Calculated properties

rhombohedral ordered In0.5Al0.5N(11-20) slab (R-3m, no. 166), film thickness 6.2 Å | DFT (PBEsol) | ⟨dNN⟩ 1.971 Å | height difference between the highest and lowest nuclei in the film 4.980 Å | minimum atomic pair distance r_min 1.890 Å
2H-AlP(11-20) slab, film thickness 9.6 Å | DFT (PBEsol) | electron affinity 4.0 eV
tetragonal Pt2CuAl6 intermetallic (I4/mmm, no. 139) | r2SCAN meta-GGA | enthalpy of formation -0.7 eV/atom
tetragonal CoNiSi4 (cobalt nickel silicide) (P4/mmm, no. 123) | DFT (PBEsol) | enthalpy of formation -0.6 eV/atom